PBEsol run on Ag3PS4 (Pmn21) finished: lowest zone-center optical phonon frequency (negative if imaginary) = 30.18 cm⁻¹